Simulation summary

Q: What does r2SCAN+D4 give for lead chlorapatite (Pb₅(PO₄)₃Cl)?
A: The cell parameter a is 10.026 Å and the c is 7.317 Å.
As measured, it has a = 9.97, c = 7.33 Å (pyromorphite).

Task: estimate the BLYP result for YAB (yttrium aluminium borate) in R32.
Answer: cell parameter a 9.400 Å and c 7.395 Å
When it is measured, a = 9.287, c = 7.243 Å (X-ray powder diffraction).